| Compound | System | Functional | Remark | Electronic contribution to the permittivity along a | ε_∞ (E ∥ b) | Electronic (ion-clamped) permittivity along c |
|---|---|---|---|---|---|---|
| perovskite-structured SrTiO3 | (110) film at +1% biaxial strain, space group Cc, pseudocubic axes a ≤ b | LDA | the same calculation in PBEsol on the r2SCAN+rVV10 structure missed its lab check | 6.28 | 6.28 | 6.19 |
| perovskite-structured KTaO3 | (001)-oriented film under -3% biaxial strain, space group I4cm, pseudocubic setting with a ≤ b | LDA | the same calculation in PBEsol on the r2SCAN+rVV10 structure missed its lab check; functionals give different space groups | 5.25 | 5.25 | 4.77 |
| rutile TiO2 | (110) film at +0.5% biaxial strain, space group Imma, the ideal rutile cell's axes a ≤ b | PBEsol on r2SCAN+rVV10 geometries | this method missed its lab check; its symmetry isn't settled | 7.33 | 7.33 | 8.81 |
| rutile TiO2 with 2 Ge for Ti in 8 formula units | one quasi-random cell, stress-free, space group Cm, the ideal rutile cell's axes a ≤ b | PBEsol on r2SCAN+rVV10 geometries | this method missed its lab check | 6.61 | 6.61 | 7.71 |